Crystal	Space group	Case	Method	Remark	Result
baddeleyite-type HfO2	-	Mo_i center, total spin moment of 2 μB in the +4 charge state and 1 μB in the +3 charge state	HSE06 hybrid DFT	the spin is unsure; an unsure charge correction; such values missed their lab check	emission linewidth at 0 K for electron capture by the +4 charge state 0.49 eV
β-Si3N4	-	Os_Si center, spin-polarized, total moment 2 μB at charge state -4 and 1 μB at charge state -5, not the lowest-energy structure but a metastable one at charge state -5	HSE06 hybrid DFT	one charge is never the lowest (negative U); the spin is unsure; an unsure charge correction; such values missed their lab check	spectral width of the emission at T = 0 K (h⁺ capture, initial q = -5) 0.47 eV
diamond cubic Si	Fd-3m	Ga on Si's site next to interstitial C, net spin 1 μB at charge 0 and 0 μB at charge -1, in a metastable form at charge 0	HISS	such values missed their lab check	emission linewidth at 0 K for electron capture by the 0 charge state 0.15 eV; spectral width of the emission at T = 0 K (h⁺ capture, initial q = -1) 0.15 eV
alpha-quartz SiO2	-	Pt_i center, total spin moment of 1 μB in the +1 charge state and 0 μB in the 0 charge state	HSE06 hybrid DFT	such values missed their lab check	emission linewidth at 0 K for electron capture by the +1 charge state 0.52 eV; spectral width of the emission at T = 0 K (h⁺ capture, initial q = 0) 0.54 eV
4H-SiC	P63mc	Vac_Si-O_C associate, hk configuration, C(h) and Si(k) sites, total magnetic moment 1 μ_B for q = +1 and 2 μ_B for q = 0	HSE06 hybrid DFT	may be a broken-symmetry spin state; such values missed their lab check	emission linewidth at 0 K for electron capture by the +1 charge state 0.33 eV; spectral width of the emission at T = 0 K (h⁺ capture, initial q = 0) 0.34 eV
CuAu-I ordered In0.5Ga0.5As	P-4m2	Ga_As center, total spin moment of 0 μB in the 0 charge state and 1 μB in the -1 charge state	HISS	such values missed their lab check	spectral width of the emission at T = 0 K (h⁺ capture, initial q = -1) 0.12 eV